HSE run on Si dangling bond (backed by three C) with the Si replaced by P, near the interface of Al₂O₃ on 4H-SiC(0001), at a depth of 0.9 Å in 4H-SiC, measured from interface 1 between its Si face (0001) and Al₂O₃ (remark: one site in one model; this method missed its lab check) finished: isotropic P-31 hyperfine coupling of the atom with the most spin (charge state +1) = 900.8 MHz